At the DFT (r2SCAN) level, MgBeGe2As2P2 in C2 shows a hole effective mass m_h* harmonically averaged over directions of 0.259 m_0, a shear modulus (VRH average) of 43.39 GPa, a polycrystalline Young's modulus (Hill) of 108.7 GPa, a frequency of the highest optical mode at Γ in the computed cell of 498.2 1/cm, a mixing energy relative to MgBeGe2P4 and MgBeGe2As4 in the I-4 structure of 4.776 meV per atom and a Hill-averaged Poisson ratio of 0.252.
According to DFT (PBEsol), Ni5Al3 in Cmmm (+2% biaxial strain in the (010) plane) (remark: without LO-TO splitting) has a highest Γ-point phonon frequency of 384 1/cm.
At the DFT (PBEsol) level, ordered AlAs0.5P0.5 in R3m, No. 160 shows a ΔE_f of -0.50 eV per atom.
At the DFT (PBEsol) level, intermetallic V3W2 in I4/mmm, No. 139 shows a minimum optical phonon frequency ω_min at the Γ point (imaginary modes negative) of 88.56 1/cm.